Simulation summary

HSE06 gives SnMgCuKS$_4$ (No. 144) a computed least direct gap of 2.42 eV, a density of 3.19 g/cm³ and an energy above competing phases of 34 meV/atom.

HSE06 predicts that CdMg$_2$S$_3$ (No. 156) has a computed least direct gap of 2.87 eV.

HSE06 predicts that Lu2GeO5 (Pnnm) has a computed least direct gap of 5.27 eV, a density of 6.42 g/cm³ and an energy above competing phases of 48 meV/atom.

HSE06 gives ordered Ge$_{0.125}$Si$_{0.875}$ (No. 166) a computed least direct gap of 1.93 eV, a computed band gap with spin-orbit coupling of 0.96 eV and a density of 2.74 g/cm³.

HSE06+D3 predicts that Al$_2$GaInHg$_2$S$_8$ (No. 81) has a computed least direct gap of 3.02 eV, a computed band gap with spin-orbit coupling of 3.00 eV, a density of 4.77 g/cm³ and an energy above competing phases of 39 meV/atom.

PBE0 gives CaZn(CO3)2 (Pmna) a computed least direct gap of 6.49 eV and a density of 3.07 g/cm³. Measurements on CaZn(CO3)2 (minrecordite, R-3) find a density of 3.44 g/cm³.

HSE06 predicts that Ac2MgSiN4 (P3121) has a computed least direct gap of 3.11 eV and a computed band gap with spin-orbit coupling of 3.04 eV.

HSE06 gives Cs7AsTe2 (Cm) a computed least direct gap of 0.97 eV and a computed band gap with spin-orbit coupling of 0.95 eV.

r2SCAN+rVV10 predicts that BiCa$_4$PO (No. 129) (no spin) has a computed least direct gap of 1.29 eV.

HSE06 gives NaB$_3$N (No. 164) a computed least direct gap of 2.45 eV.

HSE06 predicts that WLaKO$_5$ (No. 19) has a computed least direct gap of 4.95 eV.

HSE06 gives Al$_7$InMn$_3$SrTe$_{16}$ (No. 1) a computed least direct gap of 2.27 eV, a density of 4.58 g/cm³ and an energy above competing phases of 50 meV/atom.

HSE06 predicts that Ga2BAs3 (Cc) has a computed least direct gap of 1.81 eV and a computed band gap with spin-orbit coupling of 1.50 eV.

HSE06 gives niobium disulfide (No. 40) a computed least direct gap of 0.36 eV.

HSE06 gives Sc$_2$Nd$_2$BaO$_7$ (No. 136) (remark: 4f levels left out) a computed least direct gap of 5.28 eV.

HSE06 gives Y$_5$La$_3$O$_{12}$ (No. 6) a computed least direct gap of 6.40 eV, a computed band gap with spin-orbit coupling of 6.35 eV, a density of 5.88 g/cm³ and an energy above competing phases of 58 meV/atom.